Task: estimate the r2SCAN+rVV10 result for atomic H adsorbed on hydroxylated tetragonal SrTiO3(001), SrO-ended, with 3.3 OH that bridge two Sr and 3.3 lattice OH per nm² (coverage 0.83 per nm²) (remark: the program warned about an electronic state; a self-trapped state could be lower; the gap nearly closes, so it's sensitive to the cell and method; the real surface's reconstruction is left out; the surface is metastable, as it has a lower form).
Answer: min. d(H–O), adsorbate H to surface O 0.98 Å

Task: estimate the HSE06 result for Sb on Si's site in alpha-quartz SiO2 (P3221) (in its lowest form at each charge) (remark: not checked against measurements).
Answer: relaxation volume of the defect with charge 0 16.4 Å^3

Q: What does HSE06 on r2SCAN+rVV10 geometries give for O replacing N at the 180° (10-10) DW in wurtzite-phase AlN (+4% in-plane (0001) biaxial strain, zigzag inversion domain wall IDB*, charge +1, wall coverage of one defect per 94 Å², sideways motion with the wall held flat) (remark: not checked against measurements)?
A: The clean-wall barrier for an equal wall area is 1.975 eV.

Task: estimate the r2SCAN+rVV10//rev-vdW-DF2 result for CH3CH(CH3)N adsorbed on Al-terminated θ-CuAl2(001) (remark: the same calculation in rev-vdW-DF2 missed its lab check).
Answer: ΔE_form with CH4, NH3 and H2 gases as the energy reference 0.72 eV

Q: What does PBEsol give for the Ni vacancy on Ni/Si-terminated L12 Ni3Si(110) (ideal cut, lowest-energy termination) (remark: the same calculation in r2SCAN missed its lab check on pure metals' adatoms; a lower path may exist)?
A: The activation energy for migration across [001] is 1.94 eV and the activation energy Q for diffusion transverse to [001], formation plus migration, at exact stoichiometry and 300 °C is 2.44 eV.

Q: What does scalar-relativistic LDA give for a neutral He atom interacting with a neutral W atom in vacuum (lowest-energy electronic solution found, vs. two non-interacting atoms) (remark: not checked against measurements)?
A: The energy relative to the separated atoms at R = 0.1 Å is 9149.1 eV, the energy relative to the separated atoms at R = 0.125 Å is 6257.3 eV, the energy relative to the separated atoms at R = 0.15 Å is 4475.6 eV, the energy relative to the separated atoms at R = 0.2 Å is 2482.6 eV, the energy relative to the separated atoms at R = 0.25 Å is 1504.3 eV and the energy relative to the separated atoms at R = 0.3 Å is 980.4 eV.

Task: estimate the LAK on r2SCAN geometries result for an O atom (bonded to 2 In, 1 Ga and 1 Zn; 3.19 Å from the defect) at interstitial H (charge -1; as a hydroxyl; nearest metals In at 2.3 Å, Ga at 2.5 Å, In at 2.5 Å, Ga at 2.8 Å and Zn at 3.0 Å) in amorphous InGaZnO4 quenched at 3 K/ps (remark: such values missed their lab check; a learned potential made the glass; metals trap two of the electrons, and in HSE06 such forms are almost never as stable as charge +1).
Answer: ¹⁷O quadrupolar coupling constant C_Q -1.95 MHz

Task: estimate the r²SCAN result for a Si monovacancy complexed with an O substitutional on C in 4H-SiC (P63mc, No. 186) (4H polytype, -2 charge state, Si site with 4 C neighbors at 1.88–1.89 Å and C site with 4 Si neighbors at 1.88–1.90 Å) (remark: such values missed their lab check).
Answer: mean C 1s BE shift vs. defect-free bulk in the initial-state approximation (2 atoms 2.6 Å from the defect centre, lower-valued of 2 groups at this distance) -2.50 eV, initial-state C 1s core-level binding energy shift relative to the pristine crystal for an atom 2.6 Å from the defect center (higher value of 2 inequivalent site types at that distance) -2.34 eV, initial-state C 1s core-level shift (CLS) in binding energy vs. pristine bulk, mean over 2 atoms 3.6 Å from the defect centre -0.32 eV and initial-state C 1s core-level shift (CLS) in binding energy vs. pristine bulk, mean over 2 atoms 3.7 Å from the defect centre -0.39 eV

Q: What does r2SCAN+rVV10 give for a gain peak (mostly the antisymmetric deformation of CH3 bonded to Si) in the infrared difference spectrum (after less before, reacting groups only, field normal to the surface, 20 cm-1 line width) of the step SiH3CH3(g) → SiH2CH3* + H* (at two bonded surface atoms (bare Ge and bare Ge)) on H-terminated Ge(110) (apart from the reaction site) (supercell cross-section 1.4 nm²) (remark: not checked against measurements; this method's intensities are noisy on Si and Ge, and weak ones by twofold or more; the product may have lower forms)?
A: The IR intensity increase ΔI per cell, as one line of the same peak height is 2.3 km/mol.

Task: estimate the r2SCAN+rVV10 result for the reaction Mo(PhEt)2 → C16H19Mo* + H* (by C-H scission; Mo(PhEt)2 = bis(ethylbenzene)molybdenum) on clean (110) surface of tungsten (simulation cell cross-section 1.13 nm²) (remark: this method missed its lab check on barriers; a lower, reacted state exists; crowded by its periodic images; the adsorbed molecule has a nearly broken bond).
Answer: ΔE‡ (from the adsorbed state) 0.81 eV

Task: estimate the r2SCAN+rVV10//rev-vdW-DF2 result for the reaction Me-amd* → CH3NC(CH3)NCH2* + H* on Al/Sc-terminated Al3Sc(111) (Me-amd: N,N'-dimethylacetamidinate) (remark: the same calculation in rev-vdW-DF2 missed its lab check).
Answer: activation energy from the adsorbed reactant 1.08 eV

Q: What does B2GP-PLYP-D3(BJ)//ωB97X-D3(BJ) give for the gas-phase dissociative electron attachment e⁻ + ZnEt(SiMe3) → ZnEt + SiMe3⁻ (remark: not checked against measurements)?
A: The thermochemical onset at 0 K is 2.02 eV.